Computed values

Compound	Space group	System	Theory	Remark	Result
a-InGaZnO4 with 6.9 OH/nm²	-	reaction O-H* + Si(OEt)4 → O-Si(OEt)3* + EtOH (first ligand exchange), 1.16 nm² cell	ωB97M-V//r2SCAN+rVV10	not checked against measurements; one patch of a glass that a learned potential made	overall reaction energy, from separated reactants to separated products -1.14 eV; reaction energy ΔE, separated reactants → separated products, at the most favorable site found -1.19 eV; energy of reaction from isolated reactants to adsorbed products, before any product desorbs -1.80 eV; desorption energy of the gaseous product 0.65 eV
gaseous C2H5I	-	name: iodoethane	PBE0-D3(BJ)//ωB97X-D3(BJ)	-	IP_vert 9.20 eV; adiabatic ionisation potential (AIP) 9.11 eV
SiH4 on a-HfO2 with 6.7 F per nm²	-	coverage 0.84 per nm², intact	RPBE-D3//r2SCAN+rVV10	not checked against measurements; one small patch, and a learned potential made the glass; the surface is metastable, as it has a lower form	adsorbate binding energy Eb (more negative = stronger binding) -0.44 eV
rutile germanium dioxide	No. 136	molybdenum atom occupying a germanium lattice site (Mo(Ge))	r2SCAN with HSE06 band edges	-	highest thermodynamically stable charge state 2 e; lowest value of q among the stable charge states 0.00 e